First-principles data

Calculations on AlIn5Ga2Te2Se6 [Pm] with rev-vdW-DF2 yield an energy of mixing from In3GaTeSe3 and Al3GaTeSe3 in the R3m structure of -2.379 meV/atom.